With r2SCAN+rVV10, we obtain for Fr2Ni3S4 (Fmmm) (remark: doubtful) an orientationally averaged effective hole mass (harmonic average) of 2.198 m_e.
With r2SCAN+D3(BJ), we obtain for Te at the Se position (site 5 of 5) in Zr2Pt3S5Se5 (P3m1) (1-in-15 replacement) a lattice parameter a of 3.675 Å, a lattice constant c of 28.03 Å, a doped-site bond distance d_avg, averaged over the 3 nearest neighbours of 2.883 Å and a volumetric strain based on volume per atom of 0.726 %.
Calculations on Li2Ti2Pt2AlGa (P4mm) with DFT-HSE06 yield a mean density of states in a window of roughly ±0.4 eV centred on EF of 0.325 states/eV per atom.
With DFT-HSE06, we obtain for In at the Mo position in CrV2MoO6 (R3) (1-in-4 replacement) (remark: not the ground state; doubtful) a computed largest spacing between adjacent energy levels near the Fermi level of 1.944 eV, a computed E_LUMO − E_HOMO of 1.944 eV, a total magnetization of the cell of 19 μ_B and a largest local spin magnetic moment μ_spin of 2.831 μ_B.
Calculations on IrRh3 (Pmmm) with SevenNet-0 (machine-learned potential) yield a volume per atom of 14.3 Å³/atom.
Calculations on Ni at the Fe position in Sc2FePt (Fm-3m) (1-in-8 replacement) with PBEsol+DMFT yield a highest long-lived on-site d-electron moment in the paramagnetic (PM) phase of 0.468 μ_B and an instantaneous d-shell moment (maximum over sites) of 1.735 μ_B.
With DFT (LDA), we obtain for a (001)-oriented Y2PbTe4 surface (C2/m) (t_film = 6.8 Å) an ionization potential (IP) of 5.65 eV.
Calculations on TiMo2S6 (Cm) with DFT (LDA) yield a mean density of states in a window of roughly ±0.2 eV centred on EF of 0.372 states/eV per atom.